According to r2SCAN+U, Li4PbCu3F12 (space group Im-3, No. 204) has a η_Q(Cu) of 0.10, a size of the Cu NMR quadrupolar coupling C_Q of 86.7 MHz, a highest nuclear quadrupole resonance frequency of copper of 43.4 MHz, an EFG V_zz (F) of 7.20 ×10²¹ V/m² and a η_Q(F) of 0.04.